{"compound": "a shorted capacitor of polar (Pca21) Hf0.5Zr0.5O2 (111) between Ru(0001) electrodes", "system": "6 cation planes thick, ordered alloy, hcp Ru strained to fit the film, abrupt single-domain model, polarization counted from cubic fluorite, with Si in place of all the outermost cations at its top interface, polarized toward the top interface", "method": "RPBE on r²SCAN+rVV10 geometries", "remark": "not checked against measurements; the film became distorted at an interface", "through-thickness electric field in the film (positive along P, negative against it) [MV/cm]": 3.0}